Computed values

PBEsol ΔSCF on r2SCAN+rVV10 geometries predicts that a surface Hf atom (bonded to 4 F and 4 O; 2.2 Å below the adsorbate-free surface's top heavy atom) beside intact adsorbed CF3COOH on fluorinated monoclinic HfO$_{2}$($\bar{1}$11) surface (18.3 F/nm²) (adsorbed at an areal density of 0.76/nm²) (remark: its lab check passed, but had no case like this; the surface is metastable, as it has a lower form; a bond of the surface opens; less sure for a transition metal in a compound) has a Hf 4f7/2 binding energy shift relative to the substrate peak of 0.91 eV.